formula & system & theory & remark & lowest segregation energy relative to an interstitial site in bulk CuAl$_{2}$ (negative = favored) [eV] \\
\hline
interstitial B at the Σ5 (310)[001] symmetric tilt grain boundary in θ-CuAl2 & Γ = 1/0.91 atoms/nm² & PBEsol & not checked against measurements & -0.34 \\